First-principles data

La on C's site in C in Fd-3m (neutral, 1 unpaired electron) was studied in r²SCAN (remark: rough, as its electronic state depends on the k-points), where its distance from La to C (the nearest C) equals 1.97 Å and its distance from La to C (the 2nd to 4th nearest C) equals 2.06 Å.
Within RPBE on rescaled r²SCAN geometries, a free-standing (11$\bar{2}$0) slab, 0.43 nm thick, of Al$_{3}$Ir in P6$_{3}$/mmc (number of atomic layers N = 2) (remark: not checked against measurements) is found to have an excess energy over the bulk crystal (0 K) of 0.573 eV/atom and an excess energy per nominal surface area (0 K) of 1.25 J/m².
the aqueous cleavage of the Si-Ge bond of SiH(GeH3)(OH)-GeH3 (a cluster model of SiGe) by HF2⁻ with NH4⁺ (3 further explicit waters, etchant at 1 mol/L, its parts already together, associative path) was studied in ωB97M-V/C-PCM//B3LYP-D4 (remark: this method missed its lab check), where its Gibbs energy of the product complex relative to the separated reactants (25 °C) equals -86.1 kJ/mol.
Os in an interstitial position (Os$_\text{i}$) in niobium nitride in P$\bar{6}$m2 was studied in RPBE on r²SCAN geometries (remark: not checked against measurements), where its solution energy (against bulk Os) equals 11.26 eV.
A Si dangling bond (backed by three Si, a model of the Pb1 centre) near the interface of SiO2 on Si(001) (0.6 Å into the Si from interface 2, total charge 0, reaction: Si-H + H2S → Si-SH + H2) was studied in RPBE (remark: one path at one site in one model; the reactants have a lower arrangement; not checked against measurements), where its forward barrier equals 1.23 eV and its reaction energy (final less initial state) equals -0.51 eV.
Within DD-PBE0 on HSE06 geometries, an Os-for-Hf substitution (Os$_\text{Hf}$) in monoclinic hafnium oxide in P2$_{1}$/c (charge -3, spin 1/2, about C1 symmetry, nucleus: O with 1 Os at 2.01 Å and 3 Hf at 2.07 to 2.22 Å, 2.01 Å from the atom with the most spin) (remark: this charge is never the stable one) is found to have an isotropic ¹⁷O hyperfine coupling a of 0.30 MHz, an axial ¹⁷O hyperfine coupling b (A∥ = a + 2b) of -7.39 MHz and a net spin on the atom (in its Voronoi cell) of 0.059 electrons.
Within r²SCAN, InGaZnO$_{4}$ in the R3m structure with 11.1% Sc occupancy of the In positions (dopant density 1.4×10²¹ cm⁻³) (crystalline, Ga and Zn in distinct layers, ordered neutral dopants, lattice constants fixed at pristine r2SCAN values, SOC neglected) (remark: not checked against measurements) is found to have a dopant scattering potential for electrons (rms matrix element times cell volume, between states 0.73 Å⁻¹ apart and 1.51 eV from the band edge) of 41 eV Å³.
tetragonal (P42/nmc) ZrO2 with Ce on 12.5% of the cation sites (clamped to the polar phase's (001) plane at +2% biaxial strain, in its own lowest orientation, one quasi-random Zr28Ce4O64 cell) was studied in GGA-PBEsol (remark: the same calculation in r2SCAN+rVV10 missed its lab check; the tetragonal cell is distorted, and is tetragonal only on average), where its energy relative to the polar Pca21 film equals -21.0 meV per formula unit.